Calculated properties

We ran r2SCAN on Nb₂SnAgS₄ (P3̄m1, #164) and found that its mean Bader charge (Ag) is 0.32 e, its mean Bader charge (Sn) is 0.43 e, its mean Bader charge (Nb) is 1.56 e and its mean Bader charge (S) is -0.97 e.